A-site-ordered perovskite GdCu3Fe4O12 (evaluated at temperature T = 300 K) was studied in r2SCAN+U, where its frequency below which heat is carried (50%) equals 60 cm-1 and its frequency below which heat is carried (90%) equals 242 cm-1.
Sm6US12 [R-3] was studied in r2SCAN+rVV10 (remark: 4f levels left out), where its formation energy with spin-orbit coupling equals -2.166 eV/atom.
Sr2NiO4 [Fd-3m] was studied in HSE06, where its calculated band gap equals 0.8 eV.
K2Pr2IrO7 [R-3c] was studied in r2SCAN, where its quadrupole coupling size (Ir) equals 107 MHz and its highest NQR line (Ir) equals 53.5 MHz.